First-principles data

Ca6N3HBr2 (space group P-3m1) was studied in DFT (r2SCAN), where its electron eff. mass (ab plane) equals 1.0 mₑ and its electron mass parallel to the c-axis equals 2.3 mₑ.
Ba3In2(AsO4)4 (space group P21/c) was studied in DFT (r2SCAN), where its electron effective mass along the b axis equals 0.41 mₑ, its conduction-band effective mass at 19° from the normal to the (001) plane equals 0.42 mₑ and its electron effective mass me* at 19° from a equals 0.47 mₑ.